Relaxed structures from a DFT study of the etch step *Ga + *NH2 + HI(g) → *Ga-I + NH3(g) (HI turning NH2 into NH3) on GaN(0001), with NH2 on three in four of the top Ga atoms and NH3 on the rest

They can include metastable forms and reference structures, such as a clean host or a free molecule. Learned potentials proposed many of the starting structures, and made any amorphous part.

A slab (Ga48H34IN59), relaxed in r2SCAN+rVV10 with the first 57 atoms held:
142
Lattice="11.0056 0 0 -5.5028 9.5311 0 0 0 27.5" pbc="T T F"
H 1.828 0.011 6
H -0.904 1.588 6
H 1.828 3.165 6
H 7.331 3.188 6
H 4.598 4.766 6
H 7.33 6.342 6
H 1.828 6.365 6
H -0.904 7.942 6
H 1.828 9.52 6
N 7.339 0.003 7.02
N 4.586 1.588 6.954
N 10.085 1.588 7.02
N 1.836 3.18 7.02
N 7.339 3.174 7.02
N -0.917 4.766 6.954
N 4.582 4.766 7.02
N -3.667 6.357 7.02
N 1.836 6.351 7.02
N -0.921 7.943 7.02
N 4.586 7.943 6.954
N -3.667 9.528 7.02
Ga 3.708 0.068 7.603
Ga 0.917 1.588 7.64
Ga 6.342 1.589 7.604
Ga 3.708 3.109 7.603
Ga -1.795 3.245 7.604
Ga 0.839 4.766 7.603
Ga 6.42 4.766 7.64
Ga -1.795 6.286 7.603
Ga 3.708 6.422 7.603
Ga 0.917 7.943 7.64
Ga 6.342 7.943 7.603
Ga 3.708 9.463 7.604
N 3.668 0 9.56
N 9.171 0 9.56
N 0.917 1.589 9.56
N 6.42 1.589 9.56
N -1.834 3.177 9.56
N 3.668 3.177 9.56
N 0.917 4.766 9.56
N 6.42 4.766 9.56
N -1.834 6.354 9.56
N 3.668 6.354 9.56
N -4.586 7.943 9.56
N 0.917 7.943 9.56
Ga 1.834 0 10.198
Ga 7.337 0 10.198
Ga -0.917 1.589 10.198
Ga 4.586 1.589 10.198
Ga 1.834 3.177 10.198
Ga 7.337 3.177 10.198
Ga -0.917 4.766 10.198
Ga 4.586 4.766 10.198
Ga -3.669 6.354 10.198
Ga 1.834 6.354 10.198
Ga -0.917 7.943 10.198
Ga 4.586 7.943 10.198
N 1.837 0.006 12.142
N -0.913 1.586 12.134
N 4.583 1.585 12.146
N 1.828 3.177 12.135
N 7.335 3.178 12.134
N -0.919 4.767 12.149
N 4.59 4.764 12.131
N -3.667 6.352 12.143
N 1.83 6.361 12.14
N 4.59 7.944 12.141
N 1.831 9.526 12.141
N -0.913 7.941 12.155
Ga 3.665 0 12.791
Ga 9.17 0.003 12.781
Ga 0.915 1.592 12.8
Ga 6.424 1.59 12.784
Ga 3.662 3.183 12.777
Ga 9.168 3.167 12.781
Ga 0.922 4.768 12.786
Ga 6.419 4.763 12.795
Ga 3.67 6.349 12.773
Ga -1.838 6.352 12.792
Ga -4.578 7.946 12.786
Ga 0.923 7.944 12.808
N 9.168 -0.001 14.72
N 0.915 1.594 14.731
N 6.424 1.588 14.719
N 3.658 3.183 14.709
N 9.167 3.161 14.715
N 0.922 4.774 14.727
N 6.42 4.764 14.725
N 3.669 6.347 14.703
N -4.573 7.95 14.727
N -1.838 6.354 14.766
N 0.921 7.946 14.772
N -1.832 9.527 14.763
Ga 4.593 1.611 15.303
Ga -0.913 4.742 15.307
Ga -0.912 7.939 15.342
Ga 4.585 7.936 15.285
Ga 1.823 0.016 15.416
Ga 7.35 0.015 15.415
Ga 10.094 1.577 15.397
Ga 1.829 3.178 15.397
Ga 7.335 3.186 15.395
Ga 4.588 4.762 15.386
Ga 1.851 6.345 15.409
Ga 7.307 6.349 15.408
N 1.841 0.231 17.297
N 7.391 0.207 17.301
N 10.119 1.421 17.305
N 4.579 1.773 17.284
N 1.693 3.212 17.303
N 7.449 3.228 17.301
N -0.931 4.542 17.283
N 4.582 4.641 17.292
N 2.047 6.325 17.305
N 7.098 6.327 17.299
N 4.602 7.862 17.27
H 4.569 2.802 17.498
H -1.8 4.023 17.528
H -0.069 4.019 17.537
H 5.443 7.325 17.547
H 1.828 2.243 17.604
H 7.395 2.249 17.598
H 3.773 5.167 17.625
H 5.373 5.19 17.627
H 3.755 7.362 17.58
H 4.637 8.822 17.632
H 8.325 0.158 17.687
H 0.901 0.338 17.663
H 3.736 1.321 17.65
H 5.41 1.339 17.688
H 9.286 1.839 17.707
H -0.127 1.983 17.677
H 2.472 3.711 17.721
H 6.616 3.653 17.698
H 1.636 5.488 17.707
H 7.453 5.457 17.688
H -3.35 7.047 17.743
H 1.523 7.084 17.724
H -0.929 5.438 17.77
H -3.216 9.027 17.826
H 1.314 9.088 17.821
I -0.92 7.937 18.095

A slab (Ga48H34IN59), relaxed in r2SCAN+rVV10 with the first 57 atoms held:
142
Lattice="11.0056 0 0 -5.5028 9.5311 0 0 0 27.5" pbc="T T F"
H 1.828 0.011 6
H -0.904 1.588 6
H 1.828 3.165 6
H 7.331 3.188 6
H 4.598 4.766 6
H 7.33 6.342 6
H 1.828 6.365 6
H -0.904 7.942 6
H 1.828 9.52 6
N 7.339 0.003 7.02
N 4.586 1.588 6.954
N 10.085 1.588 7.02
N 1.836 3.18 7.02
N 7.339 3.174 7.02
N -0.917 4.766 6.954
N 4.582 4.766 7.02
N -3.667 6.357 7.02
N 1.836 6.351 7.02
N -0.921 7.943 7.02
N 4.586 7.943 6.954
N -3.667 9.528 7.02
Ga 3.708 0.068 7.603
Ga 0.917 1.588 7.64
Ga 6.342 1.589 7.604
Ga 3.708 3.109 7.603
Ga -1.795 3.245 7.604
Ga 0.839 4.766 7.603
Ga 6.42 4.766 7.64
Ga -1.795 6.286 7.603
Ga 3.708 6.422 7.603
Ga 0.917 7.943 7.64
Ga 6.342 7.943 7.603
Ga 3.708 9.463 7.604
N 3.668 0 9.56
N 9.171 0 9.56
N 0.917 1.589 9.56
N 6.42 1.589 9.56
N -1.834 3.177 9.56
N 3.668 3.177 9.56
N 0.917 4.766 9.56
N 6.42 4.766 9.56
N -1.834 6.354 9.56
N 3.668 6.354 9.56
N -4.586 7.943 9.56
N 0.917 7.943 9.56
Ga 1.834 0 10.198
Ga 7.337 0 10.198
Ga -0.917 1.589 10.198
Ga 4.586 1.589 10.198
Ga 1.834 3.177 10.198
Ga 7.337 3.177 10.198
Ga -0.917 4.766 10.198
Ga 4.586 4.766 10.198
Ga -3.669 6.354 10.198
Ga 1.834 6.354 10.198
Ga -0.917 7.943 10.198
Ga 4.586 7.943 10.198
N 1.835 0.006 12.142
N -0.91 1.593 12.136
N 4.571 1.59 12.14
N 1.824 3.177 12.133
N 7.341 3.186 12.135
N -0.921 4.767 12.145
N 4.596 4.764 12.131
N 1.835 6.346 12.134
N -3.662 6.351 12.143
N 4.596 7.94 12.139
N -0.921 7.939 12.15
N 1.831 9.528 12.162
Ga 6.401 1.621 12.743
Ga 3.66 0.001 12.794
Ga 9.203 0.003 12.752
Ga 0.919 1.594 12.814
Ga -1.83 3.179 12.811
Ga 3.652 3.193 12.783
Ga 0.908 4.758 12.807
Ga 6.424 4.769 12.811
Ga -1.837 6.342 12.816
Ga 3.674 6.345 12.778
Ga -4.568 7.941 12.796
Ga 0.908 7.909 12.761
N 0.909 1.591 14.741
N 6.393 1.603 14.71
N 3.654 3.196 14.707
N 9.173 3.167 14.734
N 0.911 4.773 14.732
N 6.434 4.758 14.741
N 3.675 6.347 14.701
N -4.572 7.946 14.729
N 0.923 7.922 14.748
N 3.676 9.524 14.729
N 3.67 0.003 14.754
N -1.827 6.363 14.773
Ga 7.33 0.016 15.021
Ga 4.556 1.62 15.323
Ga 4.601 7.914 15.312
Ga 1.82 0.014 15.43
Ga -0.907 1.601 15.44
Ga 1.816 3.186 15.42
Ga 7.358 3.18 15.433
Ga 4.602 4.766 15.396
Ga 1.861 6.311 15.417
Ga 7.329 6.346 15.438
Ga -0.919 7.948 15.359
Ga -0.921 4.753 15.456
N 1.863 0.228 17.305
N 10.032 1.294 17.312
N 4.534 1.866 17.282
N 7.406 2.871 17.286
N 1.675 3.199 17.304
N -1.021 4.628 17.336
N 4.586 4.645 17.293
N 2.086 6.328 17.303
N 7.146 6.414 17.321
N 4.626 7.887 17.283
H 4.49 2.916 17.457
H 3.701 1.393 17.646
H 9.071 1.477 17.608
H 1.817 2.245 17.633
H 8.241 3.364 17.612
H -0.158 4.162 17.636
H 3.792 5.195 17.626
H 3.826 7.342 17.629
H 5.511 7.403 17.552
H 4.606 8.87 17.609
H 0.917 0.375 17.651
H 5.362 1.492 17.737
H 5.405 5.092 17.695
H 1.498 5.604 17.71
H -3.165 7.031 17.731
H 1.687 7.179 17.687
H -0.426 2.007 17.789
H 6.642 3.281 17.813
H 2.393 3.756 17.752
H 7.341 5.519 17.768
H -1.007 5.555 17.751
H -3.244 8.994 17.832
I -0.652 8.191 18.01
H -2.262 4.521 19.338
N 7.907 4.613 19.912
H 7.859 3.784 20.492
H -2.943 5.395 20.537
